Task: estimate the PBEsol result for germanium substituting for silicon in Co₃NiSi₈ (cobalt nickel silicide) (I4/mmm, No. 139) (6.25% Ge substitution).
Answer: DOS near EF (about ±0.4 eV) 0.258 states/eV per atom

Q: What does r2SCAN give for indium substituting for silicon (site 1 of 4) in GeSi₄C₄Sn (Cm, No. 8) (1 out of 12) (remark: doubtful)?
A: The DOS near EF (about ±0.4 eV) is 0.041 states/eV per atom.

Task: estimate the r2SCAN result for Ti₂WSi₆ (titanium tungsten silicide) (C222, No. 21).
Answer: DOS near EF (about ±0.4 eV) 0.280 states/eV per atom

Q: What does LDA give for YCuAs2 (P4/nmm)?
A: The DOS near EF (about ±0.4 eV) is 0.250 states/eV per atom.

Task: estimate the LDA result for a neutral cobalt vacancy in Ir-Co-Cu-Al compound IrCoCu₂Al₄ (Cmm2, No. 35) (32-atom simulation cell).
Answer: DOS near EF (about ±0.4 eV) 0.189 states/eV per atom

Q: What does PBEsol give for a neutral hafnium vacancy in HfNbCN (R3m, No. 160) (28-atom simulation cell)?
A: The DOS near EF (about ±0.4 eV) is 0.256 states/eV per atom.

Task: estimate the PBE+U result for W₃Mo₂N₅ (tungsten molybdenum nitride) (P6̄m2, No. 187).
Answer: DOS near EF (about ±0.4 eV) 0.534 states/eV per atom

Q: What does LAK give for the Hf-Pd-Al compound Hf₂PdAl₃ (R3̄m, No. 166)?
A: The DOS near EF (about ±0.4 eV) is 0.681 states/eV per atom.